aqueous equilibrium [Sr(H2O)9]²⁺ + C2H4O7P2⁴⁻ ⇌ [Sr(C2H4O7P2)(H2O)5]²⁻ + 4 H2O, ligand, in any protonation state: 1-hydroxyethane-1,1-diphosphonate by PBE0-D3(BJ)/SMD//B3LYP-D4 with no outer waters (remark: the same calculation in ωB97M-V/SMD missed its lab check; the method's mean absolute error on like measurements is 8.8 log units) -> log10 of the binding constant at 25 °C 20.4
reaction [Zn(H2O)6]²⁺ + N2H4 ⇌ [Zn(N2H4)(H2O)5]²⁺ + H2O in aqueous solution, ligand, in any protonation state: hydrazine by ωB97M-V/C-PCM//B3LYP-D4 with no outer waters (remark: the same calculation in ωB97M-V/SMD missed its lab check) -> log10 of the binding constant at 25 °C 3.6